First-principles data

HSE predicts that a complex of a Ta atom occupying a Hf lattice site and a N atom occupying an O lattice site in ordered Hf0.5Zr0.5O2 (space group Pc, #7) (polar orthorhombic phase, Hf and Zr in alternate (001) planes, charge -1, spin 1/2, on the O site with 2 Hf and 2 Zr at a mean 2.19 Å, about C1 symmetry, nucleus: Ta with 1 N at 2.03 Å and 6 O at 2.06 to 2.35 Å, part of the defect and with the most spin) (remark: transition-metal guests' couplings missed their lab check; much of the isotropic part may be the PAW potential's error; the PAW potential made test molecules' isotropic parts too large; the orbital term is left out, and may be large; the isotropic part lacks core polarization; in a test radical the isotropic part was over 25% off the all-electron value) has a tantalum-181 hyperfine A-tensor principal value closest to zero of -324 MHz, an intermediate-magnitude principal value of the ¹⁸¹Ta hyperfine coupling tensor of -396 MHz and a ¹⁸¹Ta hyperfine tensor principal value of largest magnitude of -541 MHz.

HSE predicts that interstitial Ta in cubic gallium monoarsenide (charge +2, spin 3/2, about Td symmetry, nucleus: Ta with 4 Ga at 2.67 to 2.68 Å and 6 As at 2.84 Å, part of the defect and with the most spin) (remark: transition-metal guests' couplings missed their lab check; much of the isotropic part may be the PAW potential's error; the PAW potential made test molecules' isotropic parts too large; the orbital term is left out, and may be large; the isotropic part lacks core polarization; in a test radical the isotropic part was over 25% off the all-electron value) has a tantalum-181 hyperfine A-tensor principal value closest to zero of -164 MHz, an intermediate-magnitude principal value of the ¹⁸¹Ta hyperfine coupling tensor of -164 MHz and a ¹⁸¹Ta hyperfine tensor principal value of largest magnitude of -164 MHz.

HSE predicts that a complex of a Ta atom occupying a Hf lattice site and a Si atom occupying a Hf lattice site in monoclinic hafnium dioxide (space group P21/c, #14) (charge 0, spin 1/2, about C1 symmetry, nucleus: Ta with 7 O at 1.97 to 2.24 Å, part of the defect, 4.0 Å from the atom with the most spin) (remark: transition-metal guests' couplings missed their lab check; the PAW potential made test molecules' isotropic parts too large; the isotropic part lacks core polarization; in a test radical the isotropic part was over 25% off the all-electron value) has a tantalum-181 hyperfine A-tensor principal value closest to zero of -9.16 MHz, an intermediate-magnitude principal value of the ¹⁸¹Ta hyperfine coupling tensor of -12.3 MHz and a ¹⁸¹Ta hyperfine tensor principal value of largest magnitude of -13.1 MHz.